r2SCAN+rVV10 with HSE06 band edges predicts that cubic cadmium selenide (110) with a gallium antimonide (110) overlayer has a hole barrier from the film into the substrate of 1.42 eV and an electron barrier from the substrate into the film of 0.65 eV.